Computed values

Se₅TeTi₂Zr (space group P3m1, no. 156); rev-vdW-DF2; V/N 24 Å³ per atom
Cu2ZnTiS4 (space group Pmn21); DFT-HSE06; V/N 19 Å³ per atom
Ga₂N₈Sc₃Y₃ (space group R3m, no. 160); DFT-HSE06; V/N 12 Å³ per atom
BiO₄Sc₇Te₈ (space group I4mm, no. 107); SevenNet-l3i5 (machine-learned potential); V/N 24 Å³ per atom
CoNi2Ga (space group P4/mmm); DFT (LDA); V/N 11 Å³ per atom
LaO₆V₂ (space group C2/m, no. 12), (010) biaxial strain, ε = +3%; DFT-PBEsol; V/N 16 Å³ per atom
Mg₄SSe₂Te (space group Ama2, no. 40); DFT-r2SCAN; V/N 27 Å³ per atom
C₃Nb₄P (space group R3̄m, no. 166); DFT-PBEsol; V/N 12 Å³ per atom
BiSb₃Ti₂ (space group Fmm2, no. 42), (001) biaxial strain, ε = +0.5%; DFT-PBEsol; V/N 22 Å³ per atom
O₆PdSb₂Sr (space group R3, no. 146); rSCAN; V/N 15 Å³ per atom
Cs2CaZn2S4 (space group C2/m), +1% uniaxial strain along [010]; DFT-HSE06; V/N 27 Å³ per atom
2H-niobium disulfide, (0001) biaxial strain, ε = +2.25%; GFN1-xTB (tight binding) (remark: doubtful: it relaxed to a cell whose proportions differ from the given one's by over 8%); V/N 16 Å³ per atom